- silicon diselenide, two-dimensional structure: hybrid DFT (HSE06) theoretical band gap 3.70 eV
- Ta2Nb2As4SbP3 (Cm): PET-OMat-S (machine-learned potential) volume per atom 18.2 Å³/atom
- zincblende magnesium selenide, (110) slab, film 4.2 angstroms in thickness: DFT-PBEsol IP 6.47 eV
- Mg5Pb (R32), neutral missing Pb atom, cell size N_atoms = 24: TPSS (remark: doubtful) density of electronic states g(E) within roughly 0.4 eV on either side of the Fermi level 0.445 states/eV per atom